Simulation summary

Task: estimate the r2SCAN result for an O atom (bonded to 2 Ga and 1 Zn at 1.84 to 2.02 Å) in low-density a-InGaZnO4 model with ρ = 5.24 g·cm⁻³ (defect-free quenched configuration #7) (remark: such values missed their lab check; a learned potential made the glass).
Answer: quadrupole coupling C_Q of ¹⁷O 5.33 MHz and field-gradient asymmetry η 0.41